6-cation-layer (0001) free-standing slab of La$_{2}$O$_{3}$ in the hexagonal P-3m1 phase, indexed on a 3.9 × 3.9 × 6.1 Å cell, 2×2 cell, bare, doped with 1 Hf for La and 1 N for O per 53 Å² cell, dopants in the outermost cation layer by LDA on r2SCAN+rVV10 geometries (remark: the same calculation in r2SCAN+rVV10 missed its lab check; includes a lasting rearrangement of the host) -> segregation energy from the film's middle (negative if favorable) -0.934 eV per Hf